Simulation summary

Calculations on the initial complex formed between Ru(CH2CHCHCH2)(CO)2 and CH3OH in the gas phase before the oxidative-addition step that yields RuH(CH2CHCHCH2)(CH3O)(CO)2 (in the singlet electronic state) with ωB97M-V//ωB97X-D3(BJ) (remark: not checked against measurements) yield an enthalpy change from the free reactants at 298 K of -67.3 kJ/mol.

Calculations on the product complex of the gas-phase ligand exchange SiH3N(CH3)2 + Ga(CH3)3 → SiH2(CH3)(N(CH3)2) + GaH(CH3)2 (singlet) with ωB97M-V//ωB97X-D3(BJ) (remark: not checked against measurements) yield an enthalpy change from the free reactants at 298 K of -96.0 kJ/mol.

With PBE0-D3(BJ)//ωB97X-D3(BJ), we obtain for the reactant-side complex (gas-phase ligand exchange, TaH2(CH3)Cl2 + AlH3 → TaH3Cl2 + AlH2(CH3)) (in the singlet electronic state) (remark: not checked against measurements) an enthalpy change from the free reactants at 298 K of -154.5 kJ/mol.

Calculations on the reactant complex of the gas-phase insertion SiH(N(CH3)2)3 + GeH2 → CH3N(CH3)Si(GeH3)(N(CH3)2)N(CH3)CH3 (in the singlet electronic state) with PW6B95-D3(BJ)//ωB97X-D3(BJ) (remark: not checked against measurements) yield an enthalpy change from the free reactants at 298 K of -99.5 kJ/mol.